SevenNet-l3i5 (machine-learned potential) predicts that bcc Sn (Im-3m) has a relative energy vs. the Pm$\bar{3}$m polymorph of 11.13 meV per atom.